DFT results

Ag1 I3 Li2 in Cmc21, No. 36 by PBEsol → transverse sound velocity vt of the polycrystalline aggregate 1.075 km/s, Debye temperature derived from elastic moduli 113.4 K
BaCoAuP in P4/nmm by PBEsol → transverse sound velocity vt of the polycrystalline aggregate 1.984 km/s, Debye temperature derived from elastic moduli 240.9 K
Ge4 Ir1 Ni4 Pd1 Si2 in I4mm, No. 107 by MACE-MPA-0 (machine-learned potential) → transverse sound velocity vt of the polycrystalline aggregate 2.078 km/s, Debye temperature derived from elastic moduli 289.2 K
Cd2 Hg1 Te6 Zn3 in P31m, No. 157 by MACE-MPA-0 (machine-learned potential) → transverse sound velocity vt of the polycrystalline aggregate 1.646 km/s, Debye temperature derived from elastic moduli 170.8 K
BaSr3Pt4In8 in Cm by SevenNet-l3i5 (machine-learned potential) → transverse sound velocity vt of the polycrystalline aggregate 1.252 km/s, Debye temperature derived from elastic moduli 142.1 K
Co2NiGa3 in P-3m1 by PBEsol → transverse sound velocity vt of the polycrystalline aggregate 2.175 km/s, Debye temperature derived from elastic moduli 323.2 K
Eu2 Ir3 Pt1 in R-3m, No. 166 by MACE-MPA-0 (machine-learned potential) → transverse sound velocity vt of the polycrystalline aggregate 1.957 km/s, Debye temperature derived from elastic moduli 245.4 K
SrCaY4O8 in F-43m by r2SCAN → transverse sound velocity vt of the polycrystalline aggregate 3.161 km/s, Debye temperature derived from elastic moduli 416.3 K
C3 Ge3 Si4 in Cm, No. 8 by PET-MAD-S 1.6 (machine-learned potential) → transverse sound velocity vt of the polycrystalline aggregate 4.604 km/s, Debye temperature derived from elastic moduli 626.5 K
Nb3 Ni2 Si4 Ta1 in Cm, No. 8 by MACE-MPA-0 (machine-learned potential) → transverse sound velocity vt of the polycrystalline aggregate 3.982 km/s, Debye temperature derived from elastic moduli 544.8 K
AuAlSeS in Cm by MACE-MPA-0 (machine-learned potential) → transverse sound velocity vt of the polycrystalline aggregate 1.883 km/s, Debye temperature derived from elastic moduli 226.5 K
Au3 La4 Ru1 in Pmm2, No. 25 by PBEsol → transverse sound velocity vt of the polycrystalline aggregate 1.437 km/s, Debye temperature derived from elastic moduli 163.7 K
Cd2 S2 Se1 Te3 Zn4 in Cm, No. 8 by PET-MAD-S 1.6 (machine-learned potential) → transverse sound velocity vt of the polycrystalline aggregate 2.071 km/s, Debye temperature derived from elastic moduli 231.5 K
Ge1 Hf2 Si1 Ti1 in Pmc21, No. 26 by r2SCAN → transverse sound velocity vt of the polycrystalline aggregate 3.284 km/s, Debye temperature derived from elastic moduli 416.7 K
Na4In4AsP3 in P1 by r2SCAN → transverse sound velocity vt of the polycrystalline aggregate 2.063 km/s, Debye temperature derived from elastic moduli 232.5 K
Mo1 N2 Nb1 in P-31m, No. 162 by PET-MAD-S 1.6 (machine-learned potential) → transverse sound velocity vt of the polycrystalline aggregate 4.596 km/s, Debye temperature derived from elastic moduli 695.0 K
Mg3Pd2Au4Zn3 in Imm2 by PBEsol → transverse sound velocity vt of the polycrystalline aggregate 1.476 km/s, Debye temperature derived from elastic moduli 199.3 K
Ca4Pt4Si3Ge in R3 by r2SCAN → transverse sound velocity vt of the polycrystalline aggregate 1.661 km/s, Debye temperature derived from elastic moduli 201.0 K
Al1 Cu2 Ga1 Se2 Te2 in C2, No. 5 by PET-OMat-S (machine-learned potential) → transverse sound velocity vt of the polycrystalline aggregate 2.164 km/s, Debye temperature derived from elastic moduli 245.5 K
Y2FeRu3As2P2 in C2 by MACE-MPA-0 (machine-learned potential) → transverse sound velocity vt of the polycrystalline aggregate 2.800 km/s, Debye temperature derived from elastic moduli 367.6 K
Mn6FeCo3Ge6 in P312 by MACE-MPA-0 (machine-learned potential) → transverse sound velocity vt of the polycrystalline aggregate 2.875 km/s, Debye temperature derived from elastic moduli 404.8 K
ordered Mo0.75W0.25Pt2 in C2/m, No. 12 by PET-OMAD-S (machine-learned potential) → transverse sound velocity vt of the polycrystalline aggregate 2.646 km/s, Debye temperature derived from elastic moduli 357.7 K
Co3 Cu7 Pt2 in P2/m, No. 10 by MACE-MPA-0 (machine-learned potential) → transverse sound velocity vt of the polycrystalline aggregate 2.341 km/s, Debye temperature derived from elastic moduli 337.2 K
In2 S2 Se2 Zn1 in Cmm2, No. 35 by vdW-DF → transverse sound velocity vt of the polycrystalline aggregate 2.110 km/s, Debye temperature derived from elastic moduli 229.7 K
Al2 O1 S5 Si2 in Cm, No. 8 by SevenNet-l3i5 (machine-learned potential) → transverse sound velocity vt of the polycrystalline aggregate 3.854 km/s, Debye temperature derived from elastic moduli 487.3 K
Ni6 Pd1 in R-3m, No. 166 by PBEsol → transverse sound velocity vt of the polycrystalline aggregate 3.196 km/s, Debye temperature derived from elastic moduli 476.3 K
Cd4 Mg1 Y2 in C2/m, No. 12 by PBEsol → transverse sound velocity vt of the polycrystalline aggregate 1.877 km/s, Debye temperature derived from elastic moduli 219.2 K
C5 Mo1 Si3 W1 in Cm, No. 8 by MACE-MPA-0 (machine-learned potential) → transverse sound velocity vt of the polycrystalline aggregate 3.549 km/s, Debye temperature derived from elastic moduli 522.9 K
N6 S2 Te1 Zr6 in P-31m, No. 162 by PET-OMAD-S (machine-learned potential) → transverse sound velocity vt of the polycrystalline aggregate 3.608 km/s, Debye temperature derived from elastic moduli 485.4 K
Ga2AlInP3As in Cm by HSE06 → transverse sound velocity vt of the polycrystalline aggregate 3.343 km/s, Debye temperature derived from elastic moduli 393.1 K
Co2 Rh3 Ru1 in P3m1, No. 156 by PBEsol → transverse sound velocity vt of the polycrystalline aggregate 3.313 km/s, Debye temperature derived from elastic moduli 473.7 K
Ag2 Al6 As1 P3 Te4 in Fmm2, No. 42 by PET-OMat-S (machine-learned potential) → transverse sound velocity vt of the polycrystalline aggregate 2.351 km/s, Debye temperature derived from elastic moduli 264.4 K